Computed values

1. Si–N bond cleavage by F⁻ in the silicon nitride cluster model Si(OH)3-NHSiH3 in aqueous solution, extra explicit waters: 4, etchant: 1 M, mechanism: associative: r²SCAN-D4/SMD//B3LYP-D4 (remark: this method missed its lab check) Gibbs energy of the product complex relative to the separated reactants (25 °C) -21.9 kJ/mol